First-principles data

With r²SCAN, we obtain for an O atom (bonded to 1 Ga and 3 Zn at 1.90 to 2.02 Å) in low-density a-InGaZnO4 (ρ = 5.24 g/cm³) (defect-free, melt-quenched sample 5) (remark: such values missed their lab check; a learned potential made the glass) a nuclear quadrupole coupling constant C_Q of ¹⁷O of 2.35 MHz and a η_Q of 0.70.